Computed values

Formula & Space group & Functional & Electron effective mass m$_e$* along the c direction [m_0] & m$_e$* along b [m_0] & Effective mass of electrons along the crystallographic a axis [m_0] \\
\hline
orthorhombic Ag$_2$CuIBr$_2$ & Cmc2$_1$, #36 & r2SCAN+rVV10 & 0.20 & 0.21 & 0.22 \\